Calculated properties

GaAl2P3 [Immm, No. 71]; LDA; density of states within about 0.2 eV of the Fermi level: 0.433 states/eV per atom